Si dangling bond with three N back-bonds plus an added F atom near the interface between Si3N4 and the polar faces of GaN, 1.0 Å into the amorphous Si3N4 from interface 2, the N face, (000-1), of GaN against Si3N4; HISS (remark: one site in one model; the site was built around H, so may be tight; a lower structure may be missing; not checked against measurements); passivation energy ΔE_pass w.r.t. molecular F2 at E_F − E_VBM = E_g/2 in GaN (< 0 if exothermic) -4.81 eV; ΔE_r of passivation by HF releasing 1/2 H2 (ΔE_r < 0 exothermic), E_F = midgap of GaN -1.76 eV
an O vacancy with added 2 F near the interface of SiO2 on Si(001) (model 2), 1.4 Å into the amorphous SiO2 from interface 1; HISS (remark: one site in one model; not checked against measurements); energy of the passivation reaction with respect to free F2 molecules, for a Fermi level at the center of the Si bandgap (negative values exothermic) -9.05 eV; passivation reaction energy (negative if exothermic) from 2 HF, releasing H2 (Fermi level at mid-gap of Si) -2.97 eV